Simulation summary

compound & case & theory & remark & defect transition level above the valence band of Si$_{0.5}$Ge$_{0.5}$ for charge -1 → -2, without lattice relaxation after the transition [eV] & E$_{relax}$ after vertical transition (-1 → -2) [eV] & mass-weighted structural difference between the equilibrium geometries in charge states -1 and -2 [amu^½ Å] \\
\hline
Ge vacancy near the SiO$_{2}$/Si$_{0.5}$Ge$_{0.5}$(001) interface (Si$_{0.5}$Ge$_{0.5}$ strained to Si) & 2.1 Å from interface 1 on the Si$_{0.5}$Ge$_{0.5}$ side, at a site with 2 Ge and 2 Si nearest neighbours & HSE06 hybrid DFT & one site in one model; the defect moves or rebonds away from this site; the carrier is trapped on other atoms nearby; its rebonding leaves an atom further out short of a bond; this method missed its lab check & 0.86 & 0.33 & 3.7 \\